Calculated properties

Formula & Case & Method & Remark & Quadrupole coupling C_Q of ¹⁷O [MHz] & Field-gradient asymmetry η \\
\hline
InGaZnO$_4$ in the amorphous state & O atom (neighbours Ga at 1.84 Å (which has 4 O), Ga at 1.87 Å (5 O), In at 2.09 Å (5 O); 2.75 Å from the defect) at an O vacancy holding one H (charge +1; as H on metal; the missing O was bonded to 1 In, 1 Ga and 1 Zn; nearest metals Ga at 2.0 Å, In at 2.3 Å, Zn at 2.5 Å, Ga at 2.8 Å and Ga at 3.2 Å) & LAK on r2SCAN geometries & such values missed their lab check; a learned potential made the glass & 5.61 & 0.36 \\